Calculated properties

| Formula | System | Method | Remark | Thermodynamic threshold energy at 0 K [eV] |
|---|---|---|---|---|
| the gas-phase dissociative electron attachment e⁻ + SiH2ClBr → SiH2Br + Cl⁻ | - | r²SCAN-D4//ωB97X-D3(BJ) | not checked against measurements | 0.98 |
| gas-phase dissociative ionization e⁻ + Zr(CH2tBu)Cl3 → Zr(CH2tBu)Cl2 + Cl⁺ + 2 e⁻ | - | PBE0-D3(BJ)//ωB97X-D3(BJ) | not checked against measurements | 18.05 |
| ZrCl<sub>2</sub>(OH)⁻ formation through loss of neutral OH in DEA to gaseous ZrCl<sub>2</sub>(OH)<sub>2</sub> | - | PBE0-D3(BJ)//ωB97X-D3(BJ) | not checked against measurements | 4.38 |
| gas-phase dissociative electron attachment e⁻ + GaH3(OMe2) → GaH3⁻ + Me2O | - | B2GP-PLYP-D3(BJ)//ωB97X-D3(BJ) | not checked against measurements | 0.46 |
| gas-phase dissociative ionization e⁻ + SiH3(nBu) → SiH3⁺ + nBu + 2 e⁻ | - | B2GP-PLYP-D3(BJ)//ωB97X-D3(BJ) | not checked against measurements | 11.57 |
| gas-phase dissociative ionization e⁻ + MoCl4(OtBu) → MoCl3(OtBu)⁺ + Cl + 2 e⁻ | - | r²SCAN-D4//ωB97X-D3(BJ) | not checked against measurements | 10.13 |
| dissociative electron ionisation of an isolated AsFCl<sub>2</sub> molecule giving neutral AsFCl, Cl⁺ and 2 outgoing electrons | - | r²SCAN-D4//ωB97X-D3(BJ) | not checked against measurements | 16.37 |
| the gas-phase dissociative ionization e⁻ + WHF → WH + F⁺ + 2 e⁻ | - | PBE0-D3(BJ)//ωB97X-D3(BJ) | not checked against measurements | 22.92 |
| gas-phase dissociative electron attachment e⁻ + Ti(NH2)2(NMe2)2 → Ti(NH2)(NMe2)2⁻ + NH2 | - | B2GP-PLYP-D3(BJ)//ωB97X-D3(BJ) | not checked against measurements; a ground state's spin is unsure | 3.99 |
| the gas-phase ion-pair formation e⁻ + ZnMe(O2CH) → ZnMe⁺ + O2CH⁻ + e⁻ | - | ωB97M-V//ωB97X-D3(BJ) | not checked against measurements | 8.43 |
| the gas-phase dissociative ionization e⁻ + SiOCl(OH) → SiOCl + OH⁺ + 2 e⁻ | - | CCSD(T)//ωB97X-D3(BJ) | not checked against measurements | 18.20 |
| the gas-phase dissociative ionization e⁻ + ReOCl → ReO⁺ + Cl + 2 e⁻ | - | r²SCAN-D4//ωB97X-D3(BJ) | not checked against measurements; a ground state's spin is unsure | 13.31 |
| gas-phase dissociative electron attachment e⁻ + W(NtBu) → W + NtBu⁻ | - | r²SCAN-D4//ωB97X-D3(BJ) | not checked against measurements; a ground state's spin is unsure | 4.60 |
| InCl<sub>2</sub>⁻ formation through loss of neutral NSi<sub>2</sub>H<sub>6</sub> in DEA to gaseous InCl<sub>2</sub>(NSi<sub>2</sub>H<sub>6</sub>) | - | PBE0-D3(BJ)//ωB97X-D3(BJ) | not checked against measurements | -0.16 |
| reaction InH<sub>2</sub>(NH<sub>3</sub>)(g) + e⁻ → InH<sub>2</sub>(g) + NH<sub>3</sub>⁺(g) + 2e⁻ | - | ωB97M-V//ωB97X-D3(BJ) | not checked against measurements | 10.70 |
| gas-phase ion-pair formation e⁻ + SiCl2(NMe2) → SiCl(NMe2)⁺ + Cl⁻ + e⁻ | - | PBE0-D3(BJ)//ωB97X-D3(BJ) | not checked against measurements | 7.75 |
| gas-phase dissociative ionization e⁻ + AlMe(O2CH) → Al(O2CH)⁺ + CH3 + 2 e⁻ | - | PBE0-D3(BJ)//ωB97X-D3(BJ) | not checked against measurements | 10.14 |
| HfF<sub>2</sub>⁻ formation through loss of neutral NH<sub>2</sub> in DEA to gaseous HfF<sub>2</sub>(NH<sub>2</sub>) | - | PBE0-D3(BJ)//ωB97X-D3(BJ) | not checked against measurements | 3.61 |
| the gas-phase dissociative ionization e⁻ + Al(vinyl) → Al⁺ + C2H3 + 2 e⁻ | - | r²SCAN-D4//ωB97X-D3(BJ) | not checked against measurements | 9.32 |
| dissociative electron ionisation of an isolated WOBr<sub>3</sub> molecule giving neutral WOBr<sub>2</sub>, Br⁺ and 2 outgoing electrons | - | CCSD(T)//ωB97X-D3(BJ) | not checked against measurements; some of this molecule's thresholds have a large triples correction; a ground state's spin is unsure | 14.80 |
| the gas-phase dissociative ionization e⁻ + SeF2 → SeF + F⁺ + 2 e⁻ | - | B2GP-PLYP-D3(BJ)//ωB97X-D3(BJ) | not checked against measurements | 20.84 |
| dissociative electron ionisation of an isolated CoH(CO) molecule into Co(CO)⁺, atomic hydrogen and 2 outgoing electrons | - | CCSD(T)//ωB97X-D3(BJ) | not checked against measurements | 9.90 |
| gas-phase dissociative ionization e⁻ + AlMe2(OMe) → AlMe(OMe) + CH3⁺ + 2 e⁻ | - | PBE0-D3(BJ)//ωB97X-D3(BJ) | not checked against measurements | 13.36 |
| I⁻ production by DEA to gas-phase SiF<sub>2</sub>I with SiF<sub>2</sub> as the neutral fragment | - | r²SCAN-D4//ωB97X-D3(BJ) | not checked against measurements | -1.48 |
| the gas-phase dissociative electron attachment e⁻ + GaI3 → GaI2⁻ + I | - | ωB97M-V//ωB97X-D3(BJ) | not checked against measurements | -0.54 |
| ion-pair production in the gas phase (e + CF<sub>3</sub>NF<sub>2</sub> → CF<sub>3</sub>⁺ + NF<sub>2</sub>⁻ + e) | parent molecule: pentafluoromethylamine | CCSD(T)//ωB97X-D3(BJ) | not checked against measurements | 10.69 |
| gas-phase dissociative electron attachment e⁻ + P(tBu) → P⁻ + tBu | - | PBE0-D3(BJ)//ωB97X-D3(BJ) | not checked against measurements | 1.63 |
| dissociative electron ionisation of an isolated RuI(CO)<sub>4</sub> molecule into Ru(CO)<sub>4</sub>⁺, atomic iodine and 2 outgoing electrons | - | PBE0-D3(BJ)//ωB97X-D3(BJ) | not checked against measurements | 9.48 |
| the gas-phase dissociative ionization e⁻ + LaO(OH) → LaO⁺ + OH + 2 e⁻ | - | ωB97M-V//ωB97X-D3(BJ) | not checked against measurements | 9.91 |
| gas-phase dissociative electron attachment e⁻ + PCl2(OiPr) → PCl2 + OiPr⁻ | - | CCSD(T)//ωB97X-D3(BJ) | not checked against measurements | 2.08 |
| gas-phase ion-pair formation e⁻ + MoCp(allyl)(CO)2 → MoCp(CO)2⁺ + allyl⁻ + e⁻ | - | B2GP-PLYP-D3(BJ)//ωB97X-D3(BJ) | not checked against measurements; a ground state's spin is unsure | 10.26 |
| gas-phase dissociative ionization e⁻ + AlMe2(iPr) → AlMe(iPr)⁺ + CH3 + 2 e⁻ | - | CCSD(T)//ωB97X-D3(BJ) | not checked against measurements | 9.59 |